First-principles data

the third intermediate in the aqueous cleavage of the Si-O bond of Si(OH)3-OH by H2O2 (keeping its O-O bond) (3 further explicit waters, etchant at 1 mol/L, associative path; at this point: adduct) was studied in B3LYP-D4/C-PCM, where its Si-O distance (bond to the leaving group) equals 1.917 Å.

the third intermediate in the aqueous cleavage of the Si-O bond of SiF3-OSi(OH)3 (a cluster model of SiO2) by water (helped by H3PO4) (3 further explicit waters, etchant at 1 mol/L, associative path; at this point: adduct) was studied in B3LYP-D4/C-PCM, where its Si-O distance (bond to the leaving group) equals 1.943 Å.